When O on C's site next to a vacancy of Si in 4H-SiC (P63mc) (4H polytype, charge 0, spin 1, on the hexagonal site of C and the quasi-cubic site of Si, about Cs symmetry, nucleus: C with 3 Si at 1.82 to 1.83 Å, 3.3 Å from the atom with the most spin) is calculated with DD-PBE0 on HSE06 geometries, the carbon-13 contact hyperfine coupling is 61.8 MHz, the dipolar ¹³C hyperfine coupling constant T (A∥ = a_iso + 2T) is 18.5 MHz and the Voronoi atomic spin population ρ is 0.427 electrons.